DFT results

Within the study of a defect in HSE06 (with r2SCAN+rVV10's lattice and size correction), H in an interstitial position (H_i) in SnCdAg2Se2S2 in #5 is found to have a HSE06 defect formation energy of interstitial hydrogen in the +1 charge state (Fermi level at the VBM, H2 gas reservoir) of 0.47 eV.
H in an interstitial position (H_i) in BiNa2Rb in #59 was studied in the study of a defect in HSE06 (with r2SCAN+rVV10's lattice and size correction), where its HSE06 defect formation energy of interstitial hydrogen in the +1 charge state (Fermi level at the VBM, H2 gas reservoir) equals 0.76 eV.
Within the study of a defect in HSE06 (with r2SCAN+rVV10's lattice and size correction), H in an interstitial position (H_i) in InK3Sb2 in #72 is found to have a HSE06 defect formation energy of interstitial hydrogen in the +1 charge state (Fermi level at the VBM, H2 gas reservoir) of 0.48 eV.
H in an interstitial position (H_i) in SnGe7Te8 in #160 was studied in the study of a defect in HSE06 (with r2SCAN+rVV10's lattice and size correction), where its HSE06 defect formation energy of interstitial hydrogen in the +1 charge state (Fermi level at the VBM, H2 gas reservoir) equals 1.80 eV.
H in an interstitial position (H_i) in ScSe2 in #12 was studied in the study of a defect in HSE06 (with r2SCAN's lattice and size correction), where its HSE06 defect formation energy of interstitial hydrogen in the +1 charge state (Fermi level at the VBM, H2 gas reservoir) equals 0.71 eV.
Within the study of a defect in HSE06 (with r2SCAN's lattice and size correction), H in an interstitial position (H_i) in SnHgCu2TeS3 in #8 is found to have a HSE06 defect formation energy of interstitial hydrogen in the +1 charge state (Fermi level at the VBM, H2 gas reservoir) of 0.81 eV.
Within the study of a defect in HSE06 (with r2SCAN's lattice and size correction), H in an interstitial position (H_i) in Sm3NS3 in #62 is found to have a HSE06 defect formation energy of interstitial hydrogen in the +1 charge state (Fermi level at the VBM, H2 gas reservoir) of -1.24 eV.